## V2La5O12 [C2/m], opposite spins on successive (110) layers
r2SCAN meta-GGA results
highest spin moment of any atom: 0.892 Bohr magnetons

## CrBaLi2O4 [I-42m], uudd state
MN15-L results
highest spin moment of any atom: 2.134 Bohr magnetons